DFT results

Task: estimate the PBEsol on HSE06 geometries result for an As dangling bond (backed by two Ga and one In) with added F (charge -2; 1.7 Å into the In0.5Ga0.5As from the interface; nearest its centre are Ga at 1.5 Å, As at 1.6 Å and F at 1.6 Å) in a stack of Al2O3-on-In0.5Ga0.5As heterostructure with (110) substrate orientation (remark: atoms' shifts narrowly missed their lab check; one small model of the interface; the alloy is an ordered stand-in; the passivant doesn't stay bonded at the defect; the defect has rebonded away from its first site).
Answer: initial-state Ga 2p binding-energy shift caused by the defect (one atom 3.5 Å from the defect's centre) -0.65 eV, initial-state In 3d binding-energy shift caused by the defect (one atom 3.6 Å from the defect's centre) -0.56 eV, initial-state Ga 2p binding-energy shift caused by the defect (one atom 3.7 Å from the defect's centre) -0.50 eV, initial-state O 1s binding-energy shift caused by the defect (one atom 3.8 Å from the defect's centre, the lower in value of 2 sorts there) -1.79 eV, initial-state O 1s binding-energy shift caused by the defect (one atom 3.8 Å from the defect's centre, the higher in value of 2 sorts there) -0.63 eV and initial-state Al 2p binding-energy shift caused by the defect (one atom 4.0 Å from the defect's centre) -0.37 eV